PET-OMat-S (machine-learned potential) predicts that Na2CN2 (#12) (biaxially strained by -1% in the (001) plane) has an E_strain of 0.646 meV atom⁻¹ and a ⟨σ∥⟩ (tension positive) of -0.789 GPa.
DFT (PBEsol) predicts that VGe2 (P6222) (+2% biaxial strain in the (0001) plane) has an E_strain of 10.74 meV atom⁻¹ and a ⟨σ∥⟩ (tension positive) of 5.838 GPa.
r2SCAN meta-GGA predicts that In3S4 (Fd-3m) (-1% biaxial strain in the (001) plane) (remark: doubtful) has an E_strain of 0.865 meV atom⁻¹.
SevenNet-0 (machine-learned potential) predicts that BC2V6 (#148) (biaxially strained by -1% in the (0001) plane) has an E_strain of 1.641 meV atom⁻¹ and a ⟨σ∥⟩ (tension positive) of -2.511 GPa.
PET-OMat-S+D3(BJ) (machine-learned potential) gives half-Heusler BiNiY (#216) (biaxially strained by -2% in the (001) plane) an E_strain of 11.92 meV atom⁻¹ and a ⟨σ∥⟩ (tension positive) of -4.533 GPa.
r2SCAN meta-GGA predicts that SnCdAsSb (#9) (uniaxial strain ∥ [001]: -2%) has an E_strain of 2.532 meV atom⁻¹ and a uniaxial stress σ (positive in tension) of -1.233 GPa.
MACE-MPA-0+D3(BJ) (machine-learned potential) predicts that Zn3Hg3Se4Te2 (#156) (uniaxial strain ∥ [0001]: -1.5%) has an E_strain of 1.240 meV atom⁻¹ and a uniaxial stress σ (positive in tension) of -0.936 GPa.
r2SCAN meta-GGA predicts that ordered Cd0.25Hg0.75S0.25Te0.75 (#38) (biaxially strained by +1% in the (001) plane) has an E_strain of 0.707 meV atom⁻¹ and a ⟨σ∥⟩ (tension positive) of 0.342 GPa.
r2SCAN meta-GGA gives ordered Sn0.4Ge0.6S0.2Se0.8 (#160) (biaxially strained by +1.2% in the (10-10) plane) an E_strain of 0.956 meV atom⁻¹ and a ⟨σ∥⟩ (tension positive) of 0.602 GPa.
PET-MAD-S 1.6 (machine-learned potential) predicts that Ni3Mn3Fe (#160) (uniaxial [0001] strain of +1.6%, laterally clamped) has an E_strain of 3.936 meV atom⁻¹ and a uniaxial stress σ (positive in tension) of 7.417 GPa.
DFT (PBEsol) predicts that SrO2 (#139) (uniaxial strain ∥ [100]: +2%) has an E_strain of 2.390 meV atom⁻¹ and a uniaxial stress σ (positive in tension) of 2.805 GPa.
MACE-MPA-0 (machine-learned potential) gives SC16 GaAs (uniaxial strain ∥ [110]: +2%) an E_strain of 2.170 meV atom⁻¹ and a uniaxial stress σ (positive in tension) of 1.581 GPa.
DFT (PBEsol) predicts that Al4PtRu3 (#166) (under biaxial strain of +1.5% in the (0001) plane, other dimensions fixed) has an E_strain of 9.176 meV atom⁻¹ and a ⟨σ∥⟩ (tension positive) of 7.305 GPa.
DFT (PBEsol) gives MgC2 (#136) (under biaxial strain of +1.5% in the (110) plane, other dimensions fixed) an E_strain of 3.453 meV atom⁻¹ and a ⟨σ∥⟩ (tension positive) of 2.905 GPa.
SevenNet-l3i5 (machine-learned potential) predicts that TmCsS2 (#166) (biaxially strained by +1% in the (0001) plane) has an E_strain of 1.511 meV atom⁻¹ and a ⟨σ∥⟩ (tension positive) of 0.835 GPa.
PET-OMat-S (machine-learned potential) gives ordered SrAu5Al0.5Ga0.5 (#115) (uniaxial strain ∥ [001]: -2%) an E_strain of 2.956 meV atom⁻¹ and a uniaxial stress σ (positive in tension) of -2.333 GPa.
SevenNet-l3i5 (machine-learned potential) predicts that ordered Sc4CNSe1.5S0.5 (#12) (under biaxial strain of -4.5% in the (001) plane, other dimensions fixed) has an E_strain of 58.62 meV atom⁻¹ and a ⟨σ∥⟩ (tension positive) of -14.53 GPa.
DFT (PBEsol) gives ordered Hg0.5Zn0.5Se (#8) (uniaxial strain ∥ [11-20]: +0.75%) (remark: doubtful: it relaxed to a cell whose proportions differ from the given one's by over 8%) an E_strain of 0.206 meV atom⁻¹ and a uniaxial stress σ (positive in tension) of 0.377 GPa.
SevenNet-l3i5 (machine-learned potential) gives Cd4Pd2GaAl (P-6m2) (-2.4% biaxial strain in the (0001) plane) an E_strain of 10.71 meV atom⁻¹ and a ⟨σ∥⟩ (tension positive) of -3.826 GPa.
r2SCAN+rVV10 predicts that CaPdPO6 (P312) (-2.4% biaxial strain in the (0001) plane) has an E_strain of 15.86 meV atom⁻¹ and a ⟨σ∥⟩ (tension positive) of -9.203 GPa.
DFT (PBEsol) gives GaAl3P2As2 (Amm2) (-0.8% biaxial strain in the (010) plane) an E_strain of 1.401 meV atom⁻¹ and a ⟨σ∥⟩ (tension positive) of -1.309 GPa.
r2SCAN+D3(BJ) predicts that Sb2Se2Te (R3m) (+2.25% shear strain between [11-20] and [1-100]) has an E_strain of 1.451 meV atom⁻¹ and a shearing stress of 0.716 GPa.
DFT (PBEsol) gives Ti3AlN (Pm-3m) (-1.5% biaxial strain in the (111) plane) an E_strain of 4.473 meV atom⁻¹ and a ⟨σ∥⟩ (tension positive) of -3.372 GPa.
PET-OMat-S (machine-learned potential) predicts that TaCo2 (Fd-3m) (-0.75% biaxial strain in the (001) plane) has an E_strain of 1.629 meV atom⁻¹ and a ⟨σ∥⟩ (tension positive) of -2.795 GPa.
r2SCAN meta-GGA gives Ni3PdTi2ZrP4 (#6) (under biaxial strain of +3% in the (001) plane, other dimensions fixed) (remark: doubtful) an E_strain of 25.89 meV atom⁻¹.
SevenNet-l3i5 (machine-learned potential) predicts that TaK2Cl6 (#225) (biaxially strained by -1% in the (110) plane) has an E_strain of 0.338 meV atom⁻¹ and a ⟨σ∥⟩ (tension positive) of -0.182 GPa.
DFT (PBEsol) gives BiTiBaNaO6 (#216) (under biaxial strain of +1% in the (001) plane, other dimensions fixed) an E_strain of 2.645 meV atom⁻¹ and a ⟨σ∥⟩ (tension positive) of 3.488 GPa.
CHGNet 0.3.0 (machine-learned potential) gives Nb2NiPt (P2/m) (+1.5% biaxial strain in the (001) plane, other dimensions held) an E_strain of 10.80 meV atom⁻¹ and a ⟨σ∥⟩ (tension positive) of 4.985 GPa.
DFT-LDA gives GaCoGe (#129) (biaxially strained by -1.2% in the (001) plane) (remark: doubtful) an E_strain of 3.118 meV atom⁻¹ and a ⟨σ∥⟩ (tension positive) of -3.524 GPa.
PET-MAD-S 1.6 (machine-learned potential) predicts that CuFeNb3 (#69) (biaxially strained by -1.5% in the (001) plane) has an E_strain of 4.826 meV atom⁻¹ and a ⟨σ∥⟩ (tension positive) of -3.182 GPa.
SevenNet-0+D3(BJ) (machine-learned potential) gives ordered W0.75Mo0.25S2 (#44) (biaxially strained by -2% in the (010) plane) an E_strain of 13.01 meV atom⁻¹ and a ⟨σ∥⟩ (tension positive) of -6.195 GPa.
r2SCAN meta-GGA predicts that InGa3AlSb5 (Cm) (-1.5% uniaxial strain along [1-100]) has an E_strain of 1.808 meV atom⁻¹ and a uniaxial stress σ (positive in tension) of -1.236 GPa.